crystal, case, functional, work function φ [eV]
WO2, "(100) film, about 10 Å thick, with Se for the outermost O", DFT-PBE, 4.1